Computed values

According to PBEsol, Ti2Co3Cu (R-3m) has an elastic constant C13 of 122.3 GPa, an elastic constant C33 of 278.9 GPa, an elastic constant C44 of 88.13 GPa, a largest atomic spin magnetic moment of 0.527 Bohr magnetons, a Voigt-Reuss-Hill Poisson ratio ν_VRH of 0.295 and a polycrystalline longitudinal elastic wave velocity vl of 6.393 km s⁻¹.
According to HSE06, Cs2SeCl4Br2 (I4/mmm) has an elastic constant C13 of 5.94 GPa, an elastic constant C33 of 13.23 GPa, an elastic constant C44 of 5.52 GPa, a Voigt-Reuss-Hill Poisson ratio ν_VRH of 0.261, a polycrystalline longitudinal elastic wave velocity vl of 2.129 km s⁻¹ and a transverse wave speed cT in a polycrystalline solid of 1.211 km s⁻¹.
According to PBEsol, CdBeZn2S4 (R3m) has an elastic constant C13 of 48.74 GPa, an elastic constant C33 of 154.6 GPa, an elastic constant C44 of 25.92 GPa, a Voigt-Reuss-Hill Poisson ratio ν_VRH of 0.322, a polycrystalline longitudinal elastic wave velocity vl of 5.308 km s⁻¹ and a transverse wave speed cT in a polycrystalline solid of 2.720 km s⁻¹.
According to PBEsol, Ba2CaSe3 (P-3m1) has an elastic constant C13 of 31.78 GPa, an elastic constant C33 of 69.71 GPa, an elastic constant C44 of 33.93 GPa, a Voigt-Reuss-Hill Poisson ratio ν_VRH of 0.260, a polycrystalline longitudinal elastic wave velocity vl of 3.979 km s⁻¹ and a transverse wave speed cT in a polycrystalline solid of 2.266 km s⁻¹.
At the PBEsol level, AgCu2Al (I-4m2) shows an elastic constant C13 of 118.6 GPa, an elastic constant C33 of 175.4 GPa, an elastic constant C44 of 67.00 GPa, a Drude plasma energy ħω_p averaged over directions of 8.344 eV, a Drude ħω_p (ab-plane component) of 8.600 eV and a Drude plasma energy ħω_p along the c axis of 7.806 eV.
At the rVV10 level, ZnYNS (R3̄m) shows an elastic constant C13 of 22.89 GPa, an elastic constant C33 of 61.03 GPa, an elastic constant C44 of 4.49 GPa and a Voigt-Reuss-Hill Poisson ratio ν_VRH of 0.386.
At the PBEsol level, Li₆NCl₃ (P3̄m1) shows an elastic constant C13 of 16.97 GPa, an elastic constant C33 of 71.94 GPa, an elastic constant C44 of 24.81 GPa, a Voigt-Reuss-Hill Poisson ratio ν_VRH of 0.212, a polycrystalline longitudinal elastic wave velocity vl of 6.251 km s⁻¹ and a transverse wave speed cT in a polycrystalline solid of 3.777 km s⁻¹.
According to r²SCAN, Sr₃CaS₄ (P4/mmm) has an elastic constant C13 of 19.78 GPa, an elastic constant C33 of 123.3 GPa, an elastic constant C44 of 29.05 GPa, a Voigt-Reuss-Hill Poisson ratio ν_VRH of 0.224, a polycrystalline longitudinal elastic wave velocity vl of 5.529 km s⁻¹ and a transverse wave speed cT in a polycrystalline solid of 3.297 km s⁻¹.
According to PBEsol, RuAgZn2 (P4/mmm) has an elastic constant C13 of 146.1 GPa, an elastic constant C33 of 196.6 GPa, an elastic constant C44 of 107.8 GPa, a Drude plasma energy ħω_p averaged over directions of 4.605 eV, a Drude ħω_p (ab-plane component) of 4.970 eV and a Drude plasma energy ħω_p along the c axis of 3.768 eV.
According to PBEsol, Cd3ZnSe4 (P-4m2) has an elastic constant C13 of 48.40 GPa, an elastic constant C33 of 70.83 GPa, an elastic constant C44 of 24.95 GPa, a Voigt-Reuss-Hill Poisson ratio ν_VRH of 0.354, a polycrystalline longitudinal elastic wave velocity vl of 3.760 km s⁻¹ and a transverse wave speed cT in a polycrystalline solid of 1.786 km s⁻¹.
According to PBEsol+D3(BJ), Ca₃S₂Te (P3̄m1) has an elastic constant C13 of 39.87 GPa, an elastic constant C33 of 94.79 GPa, an elastic constant C44 of 50.36 GPa, a Voigt-Reuss-Hill Poisson ratio ν_VRH of 0.228, a polycrystalline longitudinal elastic wave velocity vl of 5.531 km s⁻¹ and a transverse wave speed cT in a polycrystalline solid of 3.281 km s⁻¹.
According to PBEsol, Al₂PtCa (R3m) has an elastic constant C13 of 30.34 GPa, an elastic constant C33 of 80.42 GPa, an elastic constant C44 of 33.59 GPa, a Drude plasma energy ħω_p averaged over directions of 5.284 eV, a Drude ħω_p (ab-plane component) of 5.593 eV and a Drude plasma energy ħω_p along the c axis of 4.605 eV.
According to PBEsol, V2Ga (I4/mmm) has an elastic constant C13 of 114.8 GPa, an elastic constant C33 of 264.8 GPa, an elastic constant C44 of 118.9 GPa, a Drude plasma energy ħω_p averaged over directions of 3.902 eV, a Drude ħω_p (ab-plane component) of 4.556 eV and a mean ρ0 × λ over crystal directions of 10.11 10⁻¹⁶ Ω m².
At the PBEsol level, AgBa₂ (I4/mmm) shows an elastic constant C13 of 9.30 GPa, an elastic constant C33 of 26.93 GPa, an elastic constant C44 of 9.31 GPa, a Drude plasma energy ħω_p averaged over directions of 3.391 eV, a Drude ħω_p (ab-plane component) of 3.530 eV and a Drude plasma energy ħω_p along the c axis of 3.094 eV.
According to PBEsol, ZnBa₂O₂ClBr (I4mm) has an elastic constant C13 of 24.94 GPa, an elastic constant C33 of 42.88 GPa, an elastic constant C44 of 19.36 GPa, a Voigt-Reuss-Hill Poisson ratio ν_VRH of 0.275, a polycrystalline longitudinal elastic wave velocity vl of 3.747 km s⁻¹ and a transverse wave speed cT in a polycrystalline solid of 2.089 km s⁻¹.
At the PBEsol level, hexagonal Li3P (P63/mmc) shows an elastic constant C13 of 3.80 GPa, an elastic constant C33 of 107.8 GPa, an elastic constant C44 of 25.82 GPa, a Voigt-Reuss-Hill Poisson ratio ν_VRH of 0.165, a polycrystalline longitudinal elastic wave velocity vl of 7.726 km s⁻¹ and a transverse wave speed cT in a polycrystalline solid of 4.894 km s⁻¹.
At the PBEsol level, ZrNbRu (I4mm) shows an elastic constant C13 of 133.5 GPa, an elastic constant C33 of 264.1 GPa, an elastic constant C44 of 88.69 GPa, a Voigt-Reuss-Hill Poisson ratio ν_VRH of 0.307, a polycrystalline longitudinal elastic wave velocity vl of 5.755 km s⁻¹ and a transverse wave speed cT in a polycrystalline solid of 3.037 km s⁻¹.
According to HSE06, GaInPdBa (R3m) has an elastic constant C13 of 29.55 GPa, an elastic constant C33 of 62.36 GPa, an elastic constant C44 of 17.82 GPa, a Voigt-Reuss-Hill Poisson ratio ν_VRH of 0.312, a polycrystalline longitudinal elastic wave velocity vl of 3.407 km s⁻¹ and a transverse wave speed cT in a polycrystalline solid of 1.781 km s⁻¹.
According to PBEsol, FeNi5 (P4/mmm) has an elastic constant C13 of 177.9 GPa, an elastic constant C33 of 324.7 GPa, an elastic constant C44 of 147.2 GPa, a largest atomic spin magnetic moment of 2.541 Bohr magnetons, a Voigt-Reuss-Hill Poisson ratio ν_VRH of 0.294 and a polycrystalline longitudinal elastic wave velocity vl of 6.285 km s⁻¹.
According to PBEsol, CoPt2Fe2 (I4mm) has an elastic constant C13 of 203.3 GPa, an elastic constant C33 of 292.0 GPa, an elastic constant C44 of 125.2 GPa, a largest atomic spin magnetic moment of 2.955 Bohr magnetons, a Voigt-Reuss-Hill Poisson ratio ν_VRH of 0.324 and a polycrystalline longitudinal elastic wave velocity vl of 4.945 km s⁻¹.
According to GAM, CuIrLa (P6̄m2) (remark: doubtful: it relaxed to a cell whose proportions differ from the given one's by over 8%) has an elastic constant C13 of 59.82 GPa, an elastic constant C33 of 71.47 GPa, an elastic constant C44 of 31.37 GPa, a Drude plasma energy ħω_p averaged over directions of 3.294 eV, a Drude ħω_p (ab-plane component) of 3.553 eV and a Drude plasma energy ħω_p along the c axis of 2.702 eV.
According to PBEsol, Rb2Zn2PAs (P-6m2) has an elastic constant C13 of 9.92 GPa, an elastic constant C33 of 50.88 GPa, an elastic constant C44 of 16.10 GPa, a Voigt-Reuss-Hill Poisson ratio ν_VRH of 0.220, a polycrystalline longitudinal elastic wave velocity vl of 4.088 km s⁻¹ and a transverse wave speed cT in a polycrystalline solid of 2.451 km s⁻¹.
At the PBEsol level, FeCo4Ge3 (P4/mmm) shows an elastic constant C13 of 142.1 GPa, an elastic constant C33 of 248.4 GPa, an elastic constant C44 of 44.93 GPa, a largest atomic spin magnetic moment of 2.824 Bohr magnetons and a Voigt-Reuss-Hill Poisson ratio ν_VRH of 0.401.
At the PBEsol level, GaIn₂YN₄ (P4̄2m) shows an elastic constant C13 of 120.1 GPa, an elastic constant C33 of 162.2 GPa, an elastic constant C44 of 68.46 GPa, a Voigt-Reuss-Hill Poisson ratio ν_VRH of 0.351, a polycrystalline longitudinal elastic wave velocity vl of 5.672 km s⁻¹ and a transverse wave speed cT in a polycrystalline solid of 2.717 km s⁻¹.
According to HSE06, Ca2LaY (P4mm) has an elastic constant C13 of 18.55 GPa, an elastic constant C33 of 28.80 GPa, an elastic constant C44 of 16.50 GPa, a Voigt-Reuss-Hill Poisson ratio ν_VRH of 0.274, a polycrystalline longitudinal elastic wave velocity vl of 3.448 km s⁻¹ and a transverse wave speed cT in a polycrystalline solid of 1.925 km s⁻¹.
According to PBEsol, Al₃PAs₂ (I4̄m2) has an elastic constant C13 of 58.10 GPa, an elastic constant C33 of 113.8 GPa, an elastic constant C44 of 53.83 GPa, a Voigt-Reuss-Hill Poisson ratio ν_VRH of 0.271, a HV (empirical estimate) of 6.295 GPa and a polycrystalline longitudinal elastic wave velocity vl of 6.352 km s⁻¹.
According to r²SCAN, Al₂AgTi (P4mm) has an elastic constant C13 of 101.8 GPa, an elastic constant C33 of 111.8 GPa, an elastic constant C44 of 82.70 GPa, a Voigt-Reuss-Hill Poisson ratio ν_VRH of 0.342, a polycrystalline longitudinal elastic wave velocity vl of 5.477 km s⁻¹ and a transverse wave speed cT in a polycrystalline solid of 2.682 km s⁻¹.
At the PBEsol level, InAl3As2Sb2 (R3m) shows an elastic constant C13 of 31.91 GPa, an elastic constant C33 of 110.8 GPa, an elastic constant C44 of 26.67 GPa, a Voigt-Reuss-Hill Poisson ratio ν_VRH of 0.277, a HV (empirical estimate) of 4.564 GPa and a polycrystalline longitudinal elastic wave velocity vl of 4.673 km s⁻¹.
At the SOGGA level, Y2O2ClBr (P4mm) shows an elastic constant C13 of 38.24 GPa, an elastic constant C33 of 24.08 GPa, an elastic constant C44 of 30.58 GPa, a Voigt-Reuss-Hill Poisson ratio ν_VRH of 0.228, a polycrystalline longitudinal elastic wave velocity vl of 4.023 km s⁻¹ and a transverse wave speed cT in a polycrystalline solid of 2.389 km s⁻¹.
At the PBEsol level, PtCu₂Nb (P4/mmm) shows an elastic constant C13 of 168.8 GPa, an elastic constant C33 of 191.7 GPa, an elastic constant C44 of 19.80 GPa, a Drude plasma energy ħω_p averaged over directions of 5.331 eV, a Drude ħω_p (ab-plane component) of 5.829 eV and a mean ρ0 × λ over crystal directions of 6.702 10⁻¹⁶ Ω m².
According to PBEsol, MgCa₂Ba (P4/mmm) has an elastic constant C13 of 14.83 GPa, an elastic constant C33 of 24.09 GPa, an elastic constant C44 of 13.55 GPa, a Drude plasma energy ħω_p averaged over directions of 3.079 eV, a Drude ħω_p (ab-plane component) of 3.118 eV and a Drude plasma energy ħω_p along the c axis of 2.998 eV.
At the PBEsol level, Ba3S2Te (P-3m1) shows an elastic constant C13 of 30.49 GPa, an elastic constant C33 of 61.27 GPa, an elastic constant C44 of 31.85 GPa, a Voigt-Reuss-Hill Poisson ratio ν_VRH of 0.265, a polycrystalline longitudinal elastic wave velocity vl of 3.849 km s⁻¹ and a transverse wave speed cT in a polycrystalline solid of 2.178 km s⁻¹.